DFT results

free-standing Hf0.5Zr0.5O2 slab (parent phase: monoclinic P21/c, orientation: (110), cation layers: 16), plane-by-plane Hf/Zr ordering, uncovered surfaces / r2SCAN+rVV10 (remark: this method missed its lab check) / percent change in the distance between cation planes 1 and 2 with respect to the bulk (counting from the side with the higher vacuum level): -16.5 % / percent change in the distance between cation planes 2 and 3 with respect to the bulk (counting from the side with the higher vacuum level): 7.2 % / percent change in the distance between cation planes 3 and 4 with respect to the bulk (counting from the side with the higher vacuum level): -4.3 % / percent change in the distance between cation planes 4 and 5 with respect to the bulk (counting from the side with the higher vacuum level): 1.6 % / percent change in the distance between cation planes 5 and 6 with respect to the bulk (counting from the side with the higher vacuum level): -0.9 % / percent change in the distance between cation planes 6 and 7 with respect to the bulk (counting from the side with the higher vacuum level): 0.3 %